Calculated properties

compound	symmetry	system	functional	calculated smallest direct gap [eV]
Hg3MgSe2Te2	P3m1	8 GPa	HSE06	0.264
PdSeO4	C2/c	-	PBEsol	1.478